tetragonal GaZr in P4/mmm by DFT-LDA => mean density of states in a window of roughly ±0.2 eV centred on EF 0.644 states/eV per atom, mean Fermi velocity ⟨vF⟩ 5.639 10⁵ m/s
orthorhombic GaIn5As4Sb2 in C222 by DFT-LDA => formation energy per atom -0.17 eV per atom